With DFT (r2SCAN), we obtain for Au_i in cubic In2O3 (remark: this charge state isn't settled) a distance from the Au atom to its nearest neighbour, O (charge +3) of 2.21 Å.
Calculations on Au_Zr in ordered Hf0.5Zr0.5O2 (Cmmm) with hybrid DFT (HSE06) yield a distance from the Au atom to its nearest neighbour, O (charge -3) of 1.99 Å and a displacement of the Au atom from the lattice site (charge -3) of 1.12 Å.
With hybrid DFT (HSE06), we obtain for Au_Zr in baddeleyite (O2Zr) a distance from the Au atom to its nearest neighbour, O (charge -3) of 1.98 Å and a displacement of the Au atom from the lattice site (charge -3) of 1.22 Å.
Calculations on Au_Ti in rutile (O2Ti) with DD-RSH-CAM yield a distance from the Au atom to its nearest neighbour, O (charge +1) of 1.97 Å, a displacement of the Au atom from the lattice site (charge +1) of 0.00 Å, a distance from the Au atom to its nearest neighbour, O (charge -1) of 1.99 Å, a displacement of the Au atom from the lattice site (charge -1) of 0.00 Å, a distance from the Au atom to its nearest neighbour, O (charge -2) of 2.12 Å and a displacement of the Au atom from the lattice site (charge -2) of 0.00 Å.
With DD-RSH-CAM, we obtain for Au_Zn in GaInO4Zn (R3m) (remark: this charge state isn't settled) a distance from the Au atom to its nearest neighbour, O (charge +3) of 1.93 Å and a displacement of the Au atom from the lattice site (charge +3) of 0.17 Å.
With DFT (r2SCAN), we obtain for Au_Hf in HfO2 (P4_2/nmc) (remark: this charge state isn't settled) a distance from the Au atom to its nearest neighbour, O (charge +3) of 1.93 Å, a displacement of the Au atom from the lattice site (charge +3) of 0.28 Å, a distance from the Au atom to its nearest neighbour, O (charge +1) of 1.98 Å, a displacement of the Au atom from the lattice site (charge +1) of 0.48 Å, a distance from the Au atom to its nearest neighbour, O (charge -1) of 1.99 Å and a displacement of the Au atom from the lattice site (charge -1) of 0.42 Å.
With hybrid DFT (HSE06), we obtain for Au_i in α-Al2O3 (R-3c) (remark: the guest may have taken a host atom's site) a distance from the Au atom to its nearest neighbour, O (charge +5) of 1.94 Å, a distance from the Au atom to its nearest neighbour, O (charge +4) of 1.95 Å, a distance from the Au atom to its nearest neighbour, O (charge +3) of 2.02 Å, a distance from the Au atom to its nearest neighbour, O (charge +2) of 2.02 Å and a distance from the Au atom to its nearest neighbour, O (charge +1) of 2.02 Å.